Computed values

Calculations on the band of the antisymmetric Si-H stretch of SiH2 bonded to two Si (one mode per cell) at the reacting site after the step SiH2(g) → SiH2* (at the two atoms of one dimer (bare Si and bare Si)) on clean Si(001)-(2×1) surface (2.4 nm² surface cell) with PBEsol (remark: not checked against measurements; the product may have lower forms) yield an infrared intensity (per cell, field normal to the surface) of 0.0 km/mol.
Calculations on the band of the N-C stretch of CH2 bonded to C and N (mixed with the rock of CH3 bonded to N; rock of CH3 bonded to C; the 2nd highest in wavenumber of 3 such; 2 modes per cell) at the reacting site after the step Hf(NEtMe)4 → Hf(NEtMe)3* + NEtMe* on bare (0001)-oriented β-Si3N4 surface (1.5 nm² surface cell) with rev-vdW-DF2 (remark: not checked against measurements; the product may have lower forms) yield an infrared intensity (per cell, field normal to the surface) of 51 km/mol.